Computed values

BaSe2O5 (P21/c), holes
functional: HSE06 + spin-orbit coupling
remark: The holes are so heavy that they may hop rather than move in bands, which the calculation assumes
thermoelectric power (TEP) at 600 K with doping of 1e+18 per cubic centimetre: 790 μV K⁻¹
thermoelectric power (TEP) at 600 K with doping of 1e+19 per cubic centimetre: 592 μV K⁻¹
thermoelectric power (TEP) at 600 K with doping of 1e+20 per cubic centimetre: 394 μV K⁻¹
thermoelectric power (TEP) at 600 K with doping of 1e+21 per cubic centimetre: 195 μV K⁻¹

SrGe$_{2}$B$_{2}$O$_{8}$ (Pnma, No. 62), 600 K
functional: DFT-r2SCAN
cubic anharmonicity of the forces at classical thermal amplitudes as a percentage of the harmonic term: 19
four-phonon percentage of the total scattering rate of heat-carrying phonons: 21
percentage of lattice thermal conductivity from wave-like tunnelling: 36